| Crystal | Case | Theory | Remark | Result |
|---|---|---|---|---|
| intermediate in the aqueous cleavage of the Si-O bond of Si(CH=CH2)(OH)2-OSiH3 (a cluster model of a low-k film or a silane's monolayer) by OH⁻ | 3 further explicit waters, etchant at 1 mol/L, associative path; at this point: adduct | B3LYP-D4/C-PCM | - | Si–O_LG distance (LG: leaving group) 1.774 angstrom |
| ruthenium acetylacetonate, Ru(acac)3, on clean Cu(111) | coverage 0.67 per nm², intact | r2SCAN+rVV10 | - | length of the shortest adsorbate-to-surface C-Cu bond 2.15 angstrom; length of the shortest adsorbate-to-surface O-Cu bond 1.98 angstrom; largest change in C-C bond length on adsorption 0.097 angstrom; maximum adsorption-induced Ru–O bond length change 0.067 angstrom; maximum adsorption-induced C–O bond length change 0.059 angstrom |
| F on O's site in amorphous In-Ga oxide (In:Ga = 1:5) | at an O site originally bonded to Ga at 1.85 Å, Ga at 1.90 Å, Ga at 1.91 Å | DFT (r2SCAN) | a learned potential made the glass; not checked against measurements; one site in one model | (+/−) level's depth below the conduction band minimum -0.25 eV |
| Σ59 (7-13)[11-2] symmetrical tilt grain boundary in face-centered cubic gold | - | DFT (r2SCAN) | not checked against measurements; a lower structure may exist | work of separation relative to the crystal's relaxed free surfaces 1.76 J m-2 |
| Σ9 (114)[1-10] symmetric tilt grain boundary in CsCl-type RuAl | - | DFT (PBEsol) | not checked against measurements | work of separation per unit area 4.10 J m-2 |
| wurtzite GaN with 16.7% Zn and 16.7% Hf on the cation sublattice | (0001) film at -2% biaxial strain, one quasi-random Ga32Zn8Hf8N48 cell | DFT (LDA) | not checked against measurements | stiffened longitudinal acoustic velocity along c 6.77 km s⁻¹ |
| N on O's site in amorphous In-Ga-Zn oxide (In:Ga:Zn = 2:1:2) | at an O site originally bonded to Zn at 1.88 Å, Ga at 2.07 Å, In at 2.16 Å, In at 2.34 Å | HSE06 (relaxed in HSE06) | a learned potential made the glass; not checked against measurements, and a related check on crystals missed; one site in one model | donor ionization energy (+/0) 0.66 eV; (0/−) level's depth below the conduction band minimum 0.82 eV; (+/−) level relative to the valence band maximum 1.59 eV; (+/0) level relative to the valence band maximum 1.67 eV; acceptor ionization energy (0/−) 1.52 eV |
| non-crystalline Al2O3 carrying 7.2 fluorine atoms per nm² of surface | Cl atom (bonded to Ta; Cl-Ta 2.33 Å) of intact adsorbed TaCl5, coverage 0.90 per nm² | HSE06 ΔSCF on r2SCAN+rVV10 geometries | not checked against measurements; one small patch, and a learned potential made the glass; the surface is metastable, as it has a lower form; a bond of the surface opens | Cl 2p3/2 core-electron binding energy shift (ΔCEBE) from Cl attached to Ta by a bond of 2.27 Å in gaseous TaCl5 -1.48 eV |
| bare wurtzite ZnO(10-10) surface | surface Zn atom (bonded to 3 O, and to O of the adsorbate; 0.1 Å above the adsorbate-free surface's top heavy atom; one of 2 alike) beside the adsorbed product of the step MoO2Cl* → MoO2* + Cl* (earlier: MoO2Cl2 dissociates at its bond to Cl), coverage 0.75 per nm² | PBEsol ΔSCF on r2SCAN+rVV10 geometries | its lab check passed, but had no case like this; the product may have lower forms | Zn 2p3/2 binding energy shift relative to the substrate peak -0.04 eV |
| Ir(cyclo[CCHCHCHCH]) adsorbed on Si-terminated IrSi(011) (axes b < a < c) | - | RPBE//rev-vdW-DF2 | the same calculation in rev-vdW-DF2 missed its lab check | E_f [reference phases: Ir(s), CH4(g), H2(g)] 6.91 eV |
| electron-induced cleavage of a free AlH(NH2)2 molecule into neutral AlH(NH2), the NH2⁺ fragment ion and 2 outgoing electrons | - | B2GP-PLYP-D3(BJ)//ωB97X-D3(BJ) | not checked against measurements | 0 K thermochemical threshold energy 15.65 eV |
| hydrogenated a-SiCN containing 39 atom % H (Si36N22C28H54 supercell) | reaction Si-CH3 + HF → Si-F + CH4 of one molecule with one Si-CH3 bond, at one 1.87 Å bond picked for a low transition state, with the attacked Si bonded to 2 N and 2 C, and the leaving C to 3 H and 1 Si at angles of 110°, 111° and 113° to the bond | transition-state theory on r2SCAN+rVV10 | not checked against measurements; the glass is a bond-switching model; other bonds change too; may be several orders of magnitude too high; no tunnelling or back reaction | common logarithm of the rate constant in s⁻¹ at T = 25 °C, given a molecule neighboring the bond -17.2; reaction rate per bond at 25 °C in equilibrium with a gas reservoir at 1 bar (log10 of the value in s⁻¹) -17.2 |